Compound	Space group	Functional	Atomic volume [Å³/atom]
CaO6PtSrTi	I-4, tetragonal	r²SCAN	11.8